r2SCAN+D3(BJ)-ATM+SOC gives the (0 1 0) face of orthorhombic ZrTa [Cmmm, No. 65] (film 11.9 angstroms in thickness) a surface energy γ of 1.90 J m⁻².
PET-OMat-S (machine-learned potential) gives the (1 1 0) face of L21 MnNi2Al (film 4.0 angstroms in thickness) a surface energy γ of 1.77 J m⁻².
GGA-PBEsol predicts that the (0 0 1) face of monoclinic zinc tungstate (film 4.9 angstroms in thickness) has a surface energy γ of 0.76 J m⁻².
r2SCAN+D3(BJ) predicts that the (10-10) face of rhombohedral ScInN2 [R-3m, No. 166] (film 3.8 angstroms in thickness) has a surface energy γ of 2.13 J m⁻².
r²SCAN predicts that the (1 0 0) face of monoclinic TiTa2W3 [P2/m, No. 10] (film 11.2 angstroms in thickness) (remark: doubtful: it includes the strain energy of another functional's geometry) has a surface energy γ of 3.40 J m⁻².
PET-OMat-S (machine-learned potential) gives the (0 0 1) face of vaesite (nickel disulfide) (film 5.5 angstroms in thickness) a surface energy γ of 0.21 J m⁻².
PET-MAD-S 1.6 (machine-learned potential) predicts that the (1 0 0) face of orthorhombic ZrPtSi2 [Pmn2_1, No. 31] (film 8.2 angstroms in thickness) has a surface energy γ of 1.49 J m⁻².
GGA-PBEsol predicts that the (11-20) face of trigonal ZrTiNbN3 [P3m1, No. 156] (film 4.6 angstroms in thickness) has a surface energy γ of 2.79 J m⁻².
LDA gives the (11-20) surface of Ti4CN3 [R-3m] (4.5 Å film) (remark: doubtful: it includes the strain energy of another functional's geometry) a surface energy γ of 3.66 J m⁻².
LDA gives the (11-20) surface of GaAlAsBi [R3m] (10.5 Å film) a surface energy γ of 0.51 J m⁻².
GGA-PBEsol gives the (1 0 0) face of tetragonal Ga4AlPAs4 [I-4m2, No. 119] (film 4.0 angstroms in thickness) a surface energy γ of 0.61 J m⁻².
PBE+U gives the (10-10) surface of wurtzite ZnSe [P63mc] (3.4 Å film) (remark: doubtful: it includes the strain energy of another functional's geometry) a surface energy γ of 0.24 J m⁻². In experiments on ZnSe (F-43m), the surface energy is 0.6 J/m² ((110) face, fracture energy, fracture experiments).